| crystal | case | theory | remark | avg. reaction energy, zero to current coverage [eV] | average ΔE of reaction over the coverage range from 11.7 per nm² to the present coverage [eV] |
|---|---|---|---|---|---|
| H adsorbed on clean Si(111)-2×2 (adatom and rest-atom structure), 15.6 atoms/nm² | reaction 1/2 H2(g) → H(surface), 1.53 nm² supercell | HSE06//r2SCAN+rVV10 | r2SCAN+rVV10 missed its lab check on metals; a rebuilt layer, which a real surface needn't reach | -0.52 | 0.14 |